Simulation summary

Within r2SCAN, Fr₂AgBiBr₆ [Fm3̄m] is found to have a hole mass (harmonic mean over directions) of 0.401 m_e and a highest zone-centre vibration of the computed cell of 171.2 cm⁻¹.